Calculated properties

* amorphous In-Ga-Zn-O (In:Ga:Zn = 2:3:1), Ga atom (bonded to 4 O; 3.56 Å from the defect) at interstitial H (charge -1; as H on metal; nearest metals Zn at 1.7 Å, Zn at 2.0 Å, In at 2.4 Å, In at 2.8 Å and Ga at 3.6 Å): HSE06 on r²SCAN geometries (remark: such values missed their lab check; a learned potential made the glass; usually not the lowest form at this charge; includes a lasting rearrangement of the glass) quadrupole coupling C_Q of ⁷¹Ga -18.2 MHz
* amorphous Ga-Zn oxide (Ga:Zn = 5:1), Ga atom (bonded to 4 O at 1.79 to 1.89 Å) (the higher in coupling of 2 such), defect-free, quenched sample 3: HSE06 on r²SCAN geometries (remark: such values missed their lab check; a learned potential made the glass) quadrupole coupling C_Q of ⁷¹Ga -21.3 MHz